{"compound": "Si–H bond-breaking reaction of silicon with HF in aqueous media (cluster model: Si(SiH3)3–H)", "system": "2 further explicit waters, etchant at 1 mol/L, associative path", "method": "LC-ωPBE-D3(BJ)/SMD//B3LYP-D4", "remark": "this method missed its lab check; in ωB97M-V/SMD it lies below a neighboring minimum, so is no barrier from that side", "Gibbs energy of the first transition state relative to the separated reactants (Si-F forms and 2 H transfers, 25 °C) [kJ/mol]": 123.0}
{"compound": "bare β-Ga2O3 (010) surface", "system": "surface Ga atom (bonded to 3 O, and to Cl of the adsorbate; 0.2 Å below the adsorbate-free surface's top heavy atom) beside reacted AlMe2Cl (split into CH3AlCl (on Ga and O) and CH3 (on Ga)), coverage 0.73 per nm²", "method": "PBEsol ΔSCF on r²SCAN+rVV10 geometries", "remark": "its lab check passed, but had no case like this; the surface is metastable, as it has a lower form; other products may be lower", "core-level Ga 2p3/2 binding-energy shift (relative to the substrate's own line) [eV]": 0.17}